Calculated properties

Compound  Symmetry  Case  Functional  Remark  Result
TiTaN2  #141  vacancy-mediated Ga diffusion, alloy with ordered site occupancy, diffusing atom at a N lattice site, forming a pair with a missing N atom  PBEsol on r2SCAN geometries  the same calculation in r2SCAN missed its lab check; diffusion in real samples may be far faster  activation energy for diffusion including the vacancy formation energy relative to N2 4.69 eV
IrO2  #136  vacancy-mediated Si diffusion, Ir-substitutional, in a pair with V_Ir, rich limits at Δμi = 0 or zero vacancy formation energy, whichever is reached first, without other compounds  r²SCAN  this method missed its lab check; diffusion in real samples may be far faster  activation energy of diffusion with equilibrium vacancies, Ir-rich 8.20 eV; activation energy of diffusion with equilibrium vacancies, O-rich 5.34 eV
RuTi  #221  vacancy-mediated Fe diffusion, Ru-substitutional, in a pair with V_Ru, rich limits at Δμi = 0 or zero vacancy formation energy, whichever is reached first, without other compounds  RPBE on r2SCAN geometries  the same calculation in r2SCAN missed its lab check; an upper bound; diffusion in real samples may be far faster  activation energy of diffusion with equilibrium vacancies, Ru-rich 6.40 eV; activation energy of diffusion with equilibrium vacancies, Ti-rich 4.91 eV
Al  Fm-3m  Sb migration by the vacancy mechanism, on Al's site, paired with a vacancy of Al  RPBE on r2SCAN geometries  the same calculation in r2SCAN missed its lab check on differences between solutes  activation energy for diffusion including vacancy formation, thermal equilibrium vacancies 0.85 eV; Ea for diffusion at constant cv 0.31 eV
OsAl  #221  vacancy-mediated Li diffusion, Al-substitutional, in a pair with V_Al, rich limits at Δμi = 0 or zero vacancy formation energy, whichever is reached first, without other compounds  optB86b-vdW on r2SCAN geometries  the same calculation in r2SCAN missed its lab check; a lower, disordered structure isn't counted; a lower path may be missing; diffusion in real samples may be far faster  activation energy of diffusion with equilibrium vacancies, Os-rich 5.15 eV; activation energy of diffusion with equilibrium vacancies, Al-rich 5.88 eV
MoC  #187  vacancy-mediated Cd diffusion, C-substitutional, in a pair with V_C, rich limits at Δμi = 0 or zero vacancy formation energy, whichever is reached first, without other compounds  optB86b-vdW on r2SCAN geometries  the same calculation in r2SCAN missed its lab check; an upper bound; diffusion in real samples may be far faster  activation energy of diffusion with equilibrium vacancies, Mo-rich 3.55 eV; activation energy of diffusion with equilibrium vacancies, C-rich 4.00 eV
ScAl  #221  vacancy-mediated Mo diffusion, Al-substitutional, in a pair with V_Al, rich limits at Δμi = 0 or zero vacancy formation energy, whichever is reached first, without other compounds  PBEsol on r2SCAN geometries  the same calculation in r2SCAN missed its lab check; the whole cell distorts, so it may depend on the cell's size; an upper bound; diffusion in real samples may be far faster  activation energy of diffusion with equilibrium vacancies, Sc-rich 3.50 eV; activation energy of diffusion with equilibrium vacancies, Al-rich 4.43 eV
W  #229  vacancy-mediated K diffusion, on the W sublattice, in a pair with one W vacancy  PBEsol on r2SCAN geometries  the same calculation in r2SCAN missed its lab check on differences between solutes  activation energy for diffusion including vacancy formation, thermal equilibrium vacancies 4.63 eV; Ea for diffusion at constant cv 1.22 eV
ZrC  #225  vacancy-mediated W diffusion, Zr-substitutional, in a pair with V_Zr, rich limits at Δμi = 0 or zero vacancy formation energy, whichever is reached first, without other compounds  r²SCAN  this method missed its lab check; a lower path may be missing; diffusion in real samples may be far faster  activation energy of diffusion with equilibrium vacancies, Zr-rich 12.54 eV; activation energy of diffusion with equilibrium vacancies, C-rich 11.39 eV
Mo3Al  Pm-3n  Be migration by the vacancy mechanism, starting from Be on Mo's site and a vacancy of Mo, whose lowest pair has Be moved to Al's site, rich limits set by the pure elements or spontaneous vacancies, ignoring other compounds  optB86b-vdW on r2SCAN geometries  the same calculation in r2SCAN missed its lab check; an upper bound; diffusion in real samples may be far faster  activation energy of diffusion with equilibrium vacancies, Mo-rich 5.18 eV; activation energy of diffusion with equilibrium vacancies, Al-rich 4.88 eV
Rh  #225  vacancy-mediated Sc diffusion, on the Rh sublattice, in a pair with one Rh vacancy  RPBE on r2SCAN geometries  the same calculation in r2SCAN missed its lab check on differences between solutes  activation energy for diffusion including vacancy formation, thermal equilibrium vacancies 3.25 eV; Ea for diffusion at constant cv 1.49 eV
Mo3Si  #223  vacancy-mediated Y diffusion, Mo-substitutional, in a pair with V_Mo, rich limits at Δμi = 0 or zero vacancy formation energy, whichever is reached first, without other compounds  r²SCAN  this method missed its lab check; diffusion in real samples may be far faster  activation energy of diffusion with equilibrium vacancies, Mo-rich 4.97 eV; activation energy of diffusion with equilibrium vacancies, Si-rich 4.52 eV
RhSi  #62  vacancy-mediated Os diffusion, Rh-substitutional, in a pair with V_Rh, axes chosen so that c > a > b, rich limits at Δμi = 0 or zero vacancy formation energy, whichever is reached first, without other compounds  PBEsol on r2SCAN geometries  the same calculation in r2SCAN missed its lab check; diffusion in real samples may be far faster  activation energy of diffusion with equilibrium vacancies, Rh-rich 5.97 eV; activation energy of diffusion with equilibrium vacancies, Si-rich 4.20 eV
V2AlC  #194  vacancy-mediated Zn diffusion, on the Al sublattice, in a pair with one Al vacancy  PBEsol on r2SCAN geometries  the same calculation in r2SCAN missed its lab check; diffusion in real samples may be far faster  diffusion activation energy at the equilibrium vacancy concentration, bulk Al reference 3.79 eV
MoP  #187  vacancy-mediated Y diffusion, Mo-substitutional, in a pair with V_Mo, rich limits at Δμi = 0 or zero vacancy formation energy, whichever is reached first, without other compounds  optB86b-vdW on r2SCAN geometries  the same calculation in r2SCAN missed its lab check; a structure wasn't relaxed in its final electronic state; diffusion in real samples may be far faster  activation energy of diffusion with equilibrium vacancies, Mo-rich 5.99 eV; activation energy of diffusion with equilibrium vacancies, P-rich 4.62 eV
W2C  #162  vacancy-mediated Re diffusion, W-substitutional, in a pair with V_W, rich limits at Δμi = 0 or zero vacancy formation energy, whichever is reached first, without other compounds  r²SCAN  this method missed its lab check; diffusion in real samples may be far faster  activation energy of diffusion with equilibrium vacancies, W-rich 3.92 eV; activation energy of diffusion with equilibrium vacancies, C-rich 3.88 eV
RuAl  #221  vacancy-mediated Be diffusion, Al-substitutional, in a pair with V_Al, rich limits at Δμi = 0 or zero vacancy formation energy, whichever is reached first, without other compounds  optB86b-vdW on r2SCAN geometries  the same calculation in r2SCAN missed its lab check; an upper bound; the vacancy wasn't relaxed in its final electronic state; diffusion in real samples may be far faster  activation energy of diffusion with equilibrium vacancies, Ru-rich 5.29 eV; activation energy of diffusion with equilibrium vacancies, Al-rich 6.54 eV
HfC  Fm-3m  Ni migration by the vacancy mechanism, on C's site, paired with a vacancy of C, rich limits set by the pure elements or spontaneous vacancies, ignoring other compounds  r²SCAN  this method missed its lab check; diffusion in real samples may be far faster  activation energy of diffusion with equilibrium vacancies, Hf-rich 3.01 eV; activation energy of diffusion with equilibrium vacancies, C-rich 4.46 eV
TaN  #189  vacancy-mediated vanadium diffusion, Ta-substitutional, in a pair with V_Ta, rich limits at Δμi = 0 or zero vacancy formation energy, whichever is reached first, without other compounds  r²SCAN  this method missed its lab check; may not be converged with the cell's size; diffusion in real samples may be far faster  activation energy of diffusion with equilibrium vacancies, Ta-rich 6.72 eV; activation energy of diffusion with equilibrium vacancies, N-rich 4.02 eV
TaC  #225  vacancy-mediated Sn diffusion, Ta-substitutional, in a pair with V_Ta, rich limits at Δμi = 0 or zero vacancy formation energy, whichever is reached first, without other compounds  PBEsol on r2SCAN geometries  the same calculation in r2SCAN missed its lab check; diffusion in real samples may be far faster  activation energy of diffusion with equilibrium vacancies, Ta-rich 8.54 eV; activation energy of diffusion with equilibrium vacancies, C-rich 8.11 eV
RuSi  #221  vacancy-mediated Ag diffusion, Ru-substitutional, in a pair with V_Ru, rich limits at Δμi = 0 or zero vacancy formation energy, whichever is reached first, without other compounds  PBEsol on r2SCAN geometries  the same calculation in r2SCAN missed its lab check; may not be converged with the cell's size; an upper bound; diffusion in real samples may be far faster  activation energy of diffusion with equilibrium vacancies, Ru-rich 4.95 eV; activation energy of diffusion with equilibrium vacancies, Si-rich 4.03 eV
ZrB2  #191  vacancy-mediated Ge diffusion, Zr-substitutional, in a pair with V_Zr, rich limits at Δμi = 0 or zero vacancy formation energy, whichever is reached first, without other compounds  RPBE on r2SCAN geometries  the same calculation in r2SCAN missed its lab check; may not be converged with the cell's size; diffusion in real samples may be far faster  activation energy of diffusion with equilibrium vacancies, Zr-rich 8.74 eV; activation energy of diffusion with equilibrium vacancies, B-rich 5.75 eV
Ta2N  #162  vacancy-mediated La diffusion, Ta-substitutional, in a pair with V_Ta, rich limits at Δμi = 0 or zero vacancy formation energy, whichever is reached first, without other compounds  r²SCAN  this method missed its lab check; diffusion in real samples may be far faster  activation energy of diffusion with equilibrium vacancies, Ta-rich 5.87 eV; activation energy of diffusion with equilibrium vacancies, N-rich 4.32 eV
Ni3Si  #221  vacancy-mediated Li diffusion, Ni-substitutional, in a pair with V_Ni, rich limits at Δμi = 0 or zero vacancy formation energy, whichever is reached first, without other compounds  optB86b-vdW on r2SCAN geometries  the same calculation in r2SCAN missed its lab check; an upper bound; diffusion in real samples may be far faster  activation energy of diffusion with equilibrium vacancies, Ni-rich 2.43 eV; activation energy of diffusion with equilibrium vacancies, Si-rich 1.83 eV
TiSi  #62  vacancy-mediated Li diffusion, replacing silicon, paired with a silicon vacancy, axes b < c < a, rich limits from the pure elements or spontaneous vacancy formation, competing compounds not considered  RPBE on r2SCAN geometries  the same calculation in r2SCAN missed its lab check; diffusion in real samples may be far faster  activation energy of diffusion with equilibrium vacancies, Ti-rich 3.43 eV; activation energy of diffusion with equilibrium vacancies, Si-rich 4.91 eV
Ru2Al3  #139  vacancy-mediated Mn diffusion, Ru-substitutional, in a pair with V_Ru, rich limits at Δμi = 0 or zero vacancy formation energy, whichever is reached first, without other compounds  RPBE on r2SCAN geometries  the same calculation in r2SCAN missed its lab check; an upper bound; diffusion in real samples may be far faster  activation energy of diffusion with equilibrium vacancies, Ru-rich 5.29 eV; activation energy of diffusion with equilibrium vacancies, Al-rich 3.61 eV
VN  P-6m2  Ir migration by the vacancy mechanism, on V's site, paired with a vacancy of V, rich limits set by the pure elements or spontaneous vacancies, ignoring other compounds  optB86b-vdW on r2SCAN geometries  the same calculation in r2SCAN missed its lab check; diffusion in real samples may be far faster  activation energy of diffusion with equilibrium vacancies, V-rich 6.97 eV; activation energy of diffusion with equilibrium vacancies, N-rich 4.23 eV
IrSi  #62  vacancy-mediated Ta diffusion, Ir-substitutional, in a pair with V_Ir, axes chosen so that c > a > b, rich limits at Δμi = 0 or zero vacancy formation energy, whichever is reached first, without other compounds  optB86b-vdW on r2SCAN geometries  the same calculation in r2SCAN missed its lab check; an upper bound; diffusion in real samples may be far faster  activation energy of diffusion with equilibrium vacancies, Ir-rich 4.57 eV; activation energy of diffusion with equilibrium vacancies, Si-rich 3.28 eV
Ni2Si  #62  vacancy-mediated Pt diffusion, Ni-substitutional, in a pair with V_Ni, axes chosen so that c > a > b, rich limits at Δμi = 0 or zero vacancy formation energy, whichever is reached first, without other compounds  optB86b-vdW on r2SCAN geometries  the same calculation in r2SCAN missed its lab check; diffusion in real samples may be far faster  activation energy of diffusion with equilibrium vacancies, Ni-rich 2.28 eV; activation energy of diffusion with equilibrium vacancies, Si-rich 1.48 eV
TiC  #225  vacancy-mediated Os diffusion, Ti-substitutional, in a pair with V_Ti, rich limits at Δμi = 0 or zero vacancy formation energy, whichever is reached first, without other compounds  RPBE on r2SCAN geometries  the same calculation in r2SCAN missed its lab check; a lower path may be missing; diffusion in real samples may be far faster  activation energy of diffusion with equilibrium vacancies, Ti-rich 9.29 eV; activation energy of diffusion with equilibrium vacancies, C-rich 8.79 eV
WSi2  I4/mmm  Nb migration by the vacancy mechanism, on W's site, paired with a vacancy of W, rich limits set by the pure elements or spontaneous vacancies, ignoring other compounds  PBEsol on r2SCAN geometries  the same calculation in r2SCAN missed its lab check; may not be converged with the cell's size; a structure wasn't relaxed in its final electronic state; an upper bound; diffusion in real samples may be far faster  activation energy of diffusion with equilibrium vacancies, W-rich 10.03 eV; activation energy of diffusion with equilibrium vacancies, Si-rich 8.69 eV
TiSi2  #63  vacancy-mediated Re diffusion, replacing titanium, paired with a titanium vacancy, axes a < c < b, rich limits from the pure elements or spontaneous vacancy formation, competing compounds not considered  RPBE on r2SCAN geometries  the same calculation in r2SCAN missed its lab check; an upper bound; diffusion in real samples may be far faster  activation energy of diffusion with equilibrium vacancies, Ti-rich 6.53 eV; activation energy of diffusion with equilibrium vacancies, Si-rich 5.15 eV